Simulation summary

Zr4RhCu in Cmmm, orthorhombic | r²SCAN | mean Bader charge (Rh) -1.91 e | mean Bader charge (Cu) -1.07 e
FePd4Au in Pmmm | r²SCAN | site moments (Fe) 3.51 μB | site moments (Au) 0.03 μB
La2Cu4ZnAl3 in P-4m2, tetragonal | r²SCAN | reflectance (450 nm) 53 % | reflectance (550 nm) 51 % | reflectance (633 nm) 59 % | reflectance (650 nm) 62 %
ZrRhP in P2_1/m, monoclinic | r²SCAN | unscreened plasma energy of free electrons 2.19 eV | least unscreened plasma energy over polarisations 1.51 eV | lowest plasmon 20.34 eV | sunlight absorbed by an opaque piece 49 % | daylight through a 10 nm film 17 % | width of hyperbolic range 0.00 eV